Calculated properties

PET-OMat-S (machine-learned potential) run on Y9Al3SO2 (space group No. 164), uniaxially strained by +1.5% along [0001] finished: volume = 23.1 Å³ per atom